DFT results

With r²SCAN+rVV10 shifted to the HSE06 gap, we obtain for La3In5S12 in Ia-3d an α at 589 nm (direct transitions only) of 0.00 per μm and a η_max of an ideal 0.5 μm thick solar cell (direct transitions only) of 9.0 %.